Calculated properties

ordered As₂Te₂Se₀.₅S₀.₅ [No. 10]
functional: MACE-MPA-0+D3(BJ) (machine-learned potential)
remark: without LO-TO splitting
highest phonon wavenumber at q = 0 (without LO–TO splitting): 218 cm^-1

germanium ditelluride (GeTe₂) [No. 92]
functional: HSE06
remark: without LO-TO splitting
highest phonon wavenumber at q = 0 (without LO–TO splitting): 256 cm^-1